First-principles data

* ordered CsNa0.5Li0.5Te0.5Se0.5 in I212121, #24: DFT-r2SCAN bulk elastic modulus 18 GPa
* Pt3RhNi2Al6 in I4mm, #107: SevenNet-0 (machine-learned potential) bulk elastic modulus 137 GPa
* MgZn4Se5 in I-4: PET-OMat-S (machine-learned potential) bulk elastic modulus 54 GPa
* Ca2Au6Sb in P-3m1: DFT-PBEsol bulk elastic modulus 92 GPa